First-principles data

formula, space group, case, functional, remark, result
BN, "F4̄3m, No. 216", interstitial Ti atom, DD-RSH-CAM, a lower state may be missing; not converged with the cell's size; less sure for a partly filled d or f shell; this method missed its lab check, (0/+) donor level above the valence band 3.72 eV; (0/+) donor level below the conduction band 2.82 eV; (-/0) acceptor level above the valence band 5.78 eV; (-/0) acceptor level below the conduction band 0.77 eV
the aqueous cleavage of the Si-Cl bond of Si(SiH3)3-Cl (a cluster model of silicon after a halogen's etch) by water (helped by NH3), -, "3 further explicit waters, etchant at 1 mol/L, associative path", LC-ωPBE-D3(BJ)/SMD//B3LYP-D4, "this method missed its lab check; rough, as its top isn't a saddle", Δ‡G at 25 °C (greatest increase from the reactants or any preceding local minimum) 30.4 kJ/mol; common logarithm of the transition-state theory (TST) rate per bond per second in 1 molar etchant at 25 °C 7.5